{"compound": "Ta2Si (ditantalum silicide)", "space_group": "I4/mcm", "system": "biaxial ε_∥ = +1.5%, (001) plane", "method": "r²SCAN+rVV10", "N(E) within ~0.2 eV of E_F [states/eV per atom]": 0.493}
{"compound": "RuGaGe", "space_group": "F-43m", "method": "OFR2", "formation enthalpy [eV/atom]": -0.1}